{"formula": "BaHgGe2O6", "sg": "P-1", "xc": "DFT-r2SCAN", "magnetic moment per atom [Bohr magnetons per atom]": 0.00}
{"formula": "YCa2P", "sg": "P4mm", "xc": "DFT-r2SCAN", "average volume per atom [Å³/atom]": 33.3}